Simulation summary

- gas-phase reaction W(C6H6)(CO)3 → W(C6H6)(CO)2 + CO: r2SCAN-D4//PBE0-D3(BJ) (remark: this method missed its lab check; a ground state's spin is unsure) enthalpy of bond dissociation at 298 K 277.6 kJ/mol
- gas-phase abstraction Ru(CH2CHCHCH2)(PhEt) + H → Ru(cyclo[C(CH2CH2)CHCHCHCHCH])(CH2CHCHCH2) + H2, PhEt: ethylbenzene: PW6B95-D3(BJ)//ωB97X-D3(BJ) (remark: the same calculation in ωB97M-V missed its lab check on activation energies) enthalpy of the doublet transition state relative to the separated reactants at 298 K 29.0 kJ/mol
- In2O3 in the amorphous phase, In atom (bonded to 5 O at 2.04 to 2.21 Å), undefected host, quenched structure no. 2: DFT-r2SCAN (remark: such values missed their lab check, which had only other elements; a learned potential made the glass) indium-115 quadrupolar coupling C_Q -75 MHz, quadrupole asymmetry parameter η 0.65
- bare rutile-phase TiO2 (110) substrate, O atom (in ClMoO2; bonded to Mo, and to Ti of the surface) of the adsorbed product of the step MoO2Cl2 → MoO2Cl* + Cl*, areal coverage of 0.87 per square nanometer: PBEsol ΔSCF on r2SCAN+rVV10 geometries (remark: its lab check passed, but had no case like this; the product may have lower forms) O 1s XPS binding energy referred to the vacuum level of the surface before adsorption and calibrated to a single measured peak 536.31 eV, EB(O 1s) − EB(substrate O 1s) 0.20 eV
- the gas-phase reaction Al(CH2CHCH2)I2 → Al(CH2CHCH)I + HI: r2SCAN+rVV10//PBE0-D3(BJ) (remark: the same calculation in ωB97M-V missed its lab check on main-group barriers; the saddle lies below the separated products) enthalpy of activation at 298 K for a single step 213.5 kJ/mol
- gas-phase dissociative ionization e⁻ + TiCl2(OEt) → TiCl(OEt)⁺ + Cl + 2 e⁻: CCSD(T)//ωB97X-D3(BJ) (remark: not checked against measurements) 0 K thermochemical limit for the reaction 11.91 eV
- fluorite-type nickel disilicide, point defect W_Ni: RPBE (remark: not checked against measurements) relaxation volume 8.0 Å3, slope of the defect formation energy versus biaxial strain in the (001) plane (tensile positive) -40 meV/%, strain derivative of the defect formation energy under uniaxial tension along [100] -12 meV/%
- splitting of the silicon–hydrogen bond of Si(GeH3)2(OH)–H (a cluster mimicking SiGe) by solvent water, extra explicit H2O: 3, medium: pure water, mechanism: associative: LC-ωPBE-D3(BJ)/SMD//B3LYP-D4 (remark: this method missed its lab check) ΔG‡ at 25 °C (maximum rise in G from the reactants or any prior minimum) 103.1 kJ/mol, log10(k_Eyring/s⁻¹) per bond at 25 °C in pure water -5.3
- [Pt(NH2OH)(H2O)3]²⁺ dissolved in water, square planar, singlet, ligand bound by 1 amine N, protonated at O on N; ligand, in any protonation state: hydroxylamine: B3LYP-D4/C-PCM with 12 explicit outer waters average bond distance between Pt and the amine N of the ligand 2.018 Å, average Pt–OH₂ bond length 2.058 Å, number of H-bonds donated by the solute to the outer waters 8, H-bond count with outer waters (solute as acceptor) 3
- the reaction CH3F* → CH3* + F* on Ru/Si-terminated CsCl-type RuSi(110): harmonic transition-state theory on RPBE//rev-vdW-DF2 (remark: the reactant is unbound in this method, so this means little) lg(k_fwd/s⁻¹) at 200 °C 1.8, lg(k_fwd/s⁻¹) at 300 °C 3.8, lg(k_fwd/s⁻¹) at 400 °C 5.1
- monoclinic indium gallium zinc oxide (InGaZnO4) [P2/m, no. 10], point defect S_O, ordered cations, at the O site with nearest neighbours 3 In + 1 Zn (d_avg = 2.12 Å), spin moment 0 μB in the +4 charge state and 1 μB in the +3 charge state: DFT-r2SCAN (remark: it has rearranged away from the named sites; one charge is never the lowest (negative U); an unsure charge correction; from an extrapolated curve; such values missed their lab check) E(q = +4, Req of q = +3) − E(q = +4, Req of q = +4) 2.24 eV, E(q = +3, Req of q = +4) − E(q = +3, Req of q = +3) 1.74 eV
- Cl-covered α-cristobalite SiO2(101) (Cl coverage 4.9 nm⁻²), reaction Cl* + BuSH → SBu* + HCl (BuSH = butanethiol), lateral cell area 1.63 nm², under 10 Pa of gas: transition-state theory on optB88-vdW//r2SCAN+rVV10 (remark: r2SCAN+rVV10 missed its lab check on sticking probabilities) Arrhenius activation energy of the reaction from the adsorbed state at 250 °C 1.42 eV, log k (base 10, k in s⁻¹) for the surface reaction from the adsorbed state at 250 °C -2.2, lg(k_rev/s⁻¹), T = 250 °C 0.6, log10 of the reaction probability at 250 °C -14.7
- monoclinic (P21/c) HfO2 with Y on 6.25% of the cation sites and Ta on 6.25% of the cation sites, clamped to the polar phase's (001) plane at 0% biaxial strain, in its own lowest orientation, one quasi-random Hf28Y2Ta2O64 cell: HSE06 on r2SCAN+rVV10 geometries (remark: not checked against measurements) calculated band gap (counting any defect levels) 5.33 eV
- Au_ads on free-standing monolayer penta-PdSe2: DFT-HSE06 (remark: depends on the cell's size; a hybrid suits the metal reservoir poorly; not checked against measurements) E_form (neutral, fcc Au reference) 1.91 eV
- otherwise hydrogen-terminated Si(001) 2x1 surface, reaction SiHCl3(g) → SiCl3* + H* (dissociative adsorption) at neighbouring atoms of two dimers in one row (bare Si and bare Si), A = 2.36 nm² per surface cell: transition-state theory on r2SCAN+rVV10 (remark: this method missed its lab check on barriers) lg(k/s⁻¹), adsorbed state → TS, at 800 °C 12.0, lg(k/s⁻¹), adsorbed state → TS, at 1000 °C 12.1
- gaseous Zn2(C5Me5)2 in the saturated vapor over solid Zn2(C5Me5)2, molecular crystal, SG P-1, 2 f.u./primitive cell: r2SCAN+rVV10//rev-vdW-DF2 (remark: the same calculation in rev-vdW-DF2 missed its lab check on differences between like compounds; melting and decomposition are ignored; a very soft mode may overstate the entropy and pressure) mole fraction at the temperature giving a vapor pressure of 1 Torr 1
- model native oxide of Cu: Cu2O(100), bridging OH coverage 5.6 per nm², reaction O-H* + HfCpCl3 → O-Hf(C5H5)Cl2* + HCl (HfCpCl3 = trichloro(cyclopentadienyl)hafnium), A = 1.43 nm² per cell: r2SCAN+rVV10 q_Bader of the reacting H atom at the transition state 0.57 e, q_Bader of the reacting Hf atom at the transition state 2.38 e, q_Bader of the reacting Cl atom at the transition state -0.69 e
- gas-phase oxidative addition Mo(CH2CHCH2)Cp(CO) + H2O → MoH(CH2CHCH2)Cp(OH)(CO): ωB97X-D3(BJ) separation in the product of the oxygen and hydrogen atoms whose bond was cleaved 2.43 Å, residual O···H Mayer bond order in the product after cleavage of that bond 0.00, Mo–O internuclear separation for the product's new bond 2.06 Å, Mayer bond order of the product's new molybdenum–oxygen bond 0.84, Mo–H internuclear separation for the product's new bond 1.69 Å, Mayer bond order of the product's new molybdenum–hydrogen bond 0.89
- clean Mo(110) surface, reaction Si(OH)(OtBu)3 → C12H27O4Si* + H* (by O-H scission; Si(OH)(OtBu)3 = tris(tert-butoxy)(hydroxy)silane), A = 1.12 nm² per cell: r2SCAN+rVV10 (remark: not checked against measurements) ΔEr for forming the adsorbed products from the non-interacting reactants, with the surface annealed -3.62 eV
- a free-standing (101) film of 8 cation layers cut from polar orthorhombic (Pca21) ZrO2, polar axis c, with 1 × (O²⁻ added on the positive face and O²⁻ taken off on the negative face) per 37 Å² cell: HSE06 on r2SCAN+rVV10 geometries (remark: not checked against measurements; the k-mesh can miss a band edge) electron affinity χ of the positively poled surface, referenced to the bulk conduction band minimum 1.94 eV, bulk-based EA of the negatively polarized surface 0.60 eV
- the reaction CH3NH* → CH2NH* + H* on Si-terminated tetragonal MoSi2(112): optB88-vdW//rev-vdW-DF2 (remark: not checked against measurements) energy change of the surface reaction, each species adsorbed on its own 0.27 eV
- gaseous AlH(NEt2)⁻, anion of: (diethylamido)hydridoaluminium: ωB97M-V//ωB97X-D3(BJ) GS spin multiplicity 1
- the gas-phase dissociative ionization e⁻ + SiF2ClI → SiF2I⁺ + Cl + 2 e⁻: r2SCAN-D4//ωB97X-D3(BJ) (remark: not checked against measurements) 0 K thermochemical limit for the reaction 12.92 eV
- Pca2₁ Hf0.5Zr0.5O2 with 9.38% Sr on cation sites, compensated by vacancies on 4.69% of O sites, zero stress, one Zr15Hf14Sr3O61 special quasirandom structure (SQS): DFT-HSE06 (remark: not checked against measurements) cell parameter a 5.279 Å, b lattice parameter 5.100 Å, lattice parameter c 5.154 Å
- wurtzite AlN [P63mc], interstitial Zn, charge +2, no free-carrier scattering, 1e20 defects/cm³, 300 K, relaxation-time approximation: PBEsol (partly with r2SCAN force constants) + T-matrix and Boltzmann transport (remark: the same calculation in r2SCAN missed its lab check on dopants that give free carriers; the defect's scattering is probably a little low) cut-off frequency below which phonon modes account for 50% of the lattice heat conduction 4.7 THz, phonon MFP at 50% thermal conductivity accumulation 110 nm
- dangling bond on a Ga atom back-bonded to two As and one O, near the interface between Al2O3 and In0.5Ga0.5As(001) terminated by cations, 0.5 Å into the In0.5Ga0.5As from interface 2, the lower cation-terminated (001) face of In0.5Ga0.5As against Al2O3, total charge 0, reaction: Ga-H + H′2 → Ga-H′ + HH′: HSE06 + transition-state theory with a kT/h prefactor (remark: one path at one site in one model; not checked against measurements) common logarithm of the zero-point-corrected back-reaction rate in s⁻¹ at 125 °C 3.9, common logarithm of the zero-point-corrected back-reaction rate in s⁻¹ at 400 °C 7.8
- Y3Pd2 [R-3], r2SCAN structure: r2SCAN + Boltzmann transport with a constant mean free path (remark: this method missed its lab check; a lower, magnetic state may exist; the bands' parts of the mean Hall coefficient nearly cancel, so unequal scattering could change even its sign) ordinary Hall coefficient R0 at 295 K in a weak field parallel to a (negative for electron-like carriers) -1.75 ×10⁻¹⁰ m³/C, ordinary Hall coefficient R0 in the low-field limit (T = 295 K, H ∥ c, negative for electrons) -0.911 ×10⁻¹⁰ m³/C, ordinary ⟨RH⟩ (295 K, B → 0, orientation average) -1.47 ×10⁻¹⁰ m³/C
- elementary step (CH3)2NNH2* → CH3N(CH2)NH2* + H* on β-Mo2N(001) (Mo/N termination): rev-vdW-DF2 (remark: not checked against measurements) energy change of the surface reaction, each species adsorbed on its own -0.49 eV
- amorphous In-Ga-Zn oxide (In:Ga:Zn = 1:1:2), O atom (bonded to 2 In and 2 Zn; 2.80 Å from the defect) at an O vacancy holding one H (charge +1; as H on metal; the missing O was bonded to 1 In and 3 Zn; nearest metals Zn at 1.8 Å, In at 2.1 Å, Zn at 2.3 Å, Zn at 2.5 Å and Zn at 3.6 Å): DFT-r2SCAN (remark: not checked against measurements; a learned potential made the glass; without the cell's charged background, about 0.2 eV higher per unit of positive charge; with the core hole its sign may differ) initial-state O 1s core-level shift (CLS) from the mean O binding energy in the defect-free film 0.16 eV, initial-state chemical shift of the O 1s XPS binding energy from the same atom's defect-free value 0.32 eV
- antipolar orthorhombic (Pbca) HfO2 with Ba on 3.12% of the cation sites and compensating vacancies on 1.56% of the O sites, clamped to the polar phase's (111) plane at +1% biaxial strain, in its own lowest orientation, one quasi-random Hf31BaO63 cell: DFT-PBEsol (remark: not checked against measurements) energy relative to the polar orthorhombic Pca2_1 film -11.4 meV per formula unit
- B2 RhIn, r2SCAN-relaxed structure: r2SCAN with spin–orbit coupling + Boltzmann transport with a constant mean free path (remark: not checked against measurements; the lattice has imaginary phonons at 295 K in one or more functionals) transverse orbital magnetoresistance Δρ/ρ at Bλ = 100 T nm (averaged over three axes) 0.74 %, transverse orbital magnetoresistance Δρ/ρ at Bλ = 1000 T nm (averaged over three axes) 28 %, longitudinal orbital MR ratio [ρ(B) − ρ(0)]/ρ(0) at Bℓ = 100 T nm, three-axis mean 0.085 %, longitudinal orbital MR ratio [ρ(B) − ρ(0)]/ρ(0) at Bℓ = 1000 T nm, three-axis mean 2.0 %
- thermal ALD of PtSi on Si-terminated PtSi(011) (axes b < a < c) from Pt(CH3)2(CO)2, then Si2Cl6, then H2, doses: 10 Pa for 2 s then 100 Pa for 10 s then 100 Pa for 10 s, with 5 s purges: a mean-field microkinetic model on RPBE//rev-vdW-DF2 (worse than guessing on published processes) (remark: this model missed its lab check; growth from the precursor alone may be false; the model has no sink for the precursor's carbon, so any that stays limits growth; saturation is unsure, as dense layers rebuild the surface; no growth of PtSi, with solid C favoured; that may be false, as this functional puts deposition too far uphill) net Pt deposition per ALD cycle at 100 °C 0.00 atoms/nm², net Si deposition per ALD cycle at 100 °C 0.00 atoms/nm², net Pt deposition per ALD cycle at 200 °C 0.00 atoms/nm², net Si deposition per ALD cycle at 200 °C 0.00 atoms/nm²